Computed values

[DFT-r2SCAN] Ba-Sr-Au-Zn compound BaSrAuZn [F-43m]: position of the reflectivity dip = 390 nm, R at the reflectance dip = 18 %
[DFT-r2SCAN] MgPt7Sb2P2 [I4/mmm]: position of the reflectivity dip = 690 nm, R at the reflectance dip = 53 %